First-principles data

NaCl-type MgO, pseudomorphic (001) layer, equibiaxial strain -1%, crystal symmetry I4/mmm, pseudocubic axis convention a ≤ b
functional: PBEsol on r2SCAN+rVV10 geometries
remark: not checked against measurements
site-averaged aa component of the Mg Born effective charge tensor: 1.95 e
mean Born effective charge Z*_bb of Mg: 1.95 e
average Born effective charge of Mg along the c axis: 1.97 e
site-averaged aa component of the O Born effective charge tensor: -1.95 e
mean Born effective charge Z*_bb of O: -1.95 e
average Born effective charge of O along the c axis: -1.97 e